DFT results

compound; space group; case; method; remark; result
m-HfO₂; -; As at the Hf position, charge 0, spin 1/2, about C1 symmetry, nucleus: O with 1 As at 1.79 Å and 2 Hf at 2.13 to 2.18 Å, 1.79 Å from the atom with the most spin; r2SCAN on HSE06 geometries; this charge is never the stable one; "oxygen-17 quadrupole coupling constant (QCC) -6.11 MHz; Voronoi spin population of the atom 0.084 electrons"
α-quartz SiO₂; P3₂21; defect pair of P at the Si position and C at the O position, charge 0, spin 1/2, about C1 symmetry, nucleus: O with 2 Si at 1.61 to 1.63 Å, 2.81 Å from the atom with the most spin; r2SCAN on HSE06 geometries; -; "oxygen-17 quadrupole coupling constant (QCC) -4.93 MHz; Voronoi spin population of the atom 0.027 electrons"
ZrSiO4; I41/amd; vacancy of O, charge -1, spin 1/2, about Cs symmetry, nucleus: O with 1 Si at 1.64 Å and 2 Zr at 2.11 to 2.25 Å, 2.25 Å from the atom with the most spin; r2SCAN on HSE06 geometries; -; "oxygen-17 quadrupole coupling constant (QCC) -3.19 MHz; Voronoi spin population of the atom 0.022 electrons"
alpha-Al₂O₃; -; Zn at the Al position, charge 0, spin 1/2, about C1 symmetry, nucleus: O with 3 Al at 1.85 to 1.96 Å and 1 Zn at 1.92 Å, 3.94 Å from the atom with the most spin; r2SCAN on HSE06 geometries; -; "oxygen-17 quadrupole coupling constant (QCC) -4.19 MHz; Voronoi spin population of the atom 0.172 electrons"
cubic In₂O₃; -; defect pair of an In vacancy and Ga at the In position, charge 0, spin 1/2, on the In site with 6 O at a mean 2.19 Å and the In site with 6 O at a mean 2.19 Å, about C1 symmetry, nucleus: O with 1 O at 1.31 Å and 2 In at 2.45 to 2.49 Å, with the most spin; PBEsol on HSE06 geometries; the sign means little, as η is near 1; oxygen-17 quadrupole coupling constant (QCC) -13.6 MHz
InGaZnO₄; P2/m; S at the O position, Ga and Zn ordered in rows, charge +3, spin 1/2, on the O site with 3 In and 1 Zn at a mean 2.12 Å, about C1 symmetry, nucleus: O with 1 S at 1.63 Å, 1 Ga at 1.98 Å and 1 Zn at 2.19 Å, 1.63 Å from the atom with the most spin; r2SCAN on HSE06 geometries; this charge is never the stable one; "oxygen-17 quadrupole coupling constant (QCC) -9.96 MHz; Voronoi spin population of the atom 0.074 electrons"
monoclinic ZrO₂; P2₁/c; defect pair of an O vacancy and F at the O position, charge 0, spin 1/2, on the O site with 4 Zr at a mean 2.21 Å and the O site with 3 Zr at a mean 2.09 Å, about C1 symmetry, nucleus: O with 3 Zr at 2.05 to 2.14 Å, 5.08 Å from the atom with the most spin; r2SCAN on HSE06 geometries; -; "oxygen-17 quadrupole coupling constant (QCC) -0.65 MHz; Voronoi spin population of the atom 0.006 electrons"
HfZrO₄; Pc; defect pair of a H interstitial and C at the O position, polar orthorhombic phase, Hf and Zr in alternate (001) planes, charge 0, spin 1/2, on the O site with 2 Hf and 1 Zr at a mean 2.11 Å, about C1 symmetry, nucleus: O with 2 Hf at 2.05 to 2.16 Å and 1 Zr at 2.15 Å, 2.83 Å from the atom with the most spin; r2SCAN on HSE06 geometries; this charge is never the stable one; "oxygen-17 quadrupole coupling constant (QCC) 1.51 MHz; Voronoi spin population of the atom 0.022 electrons"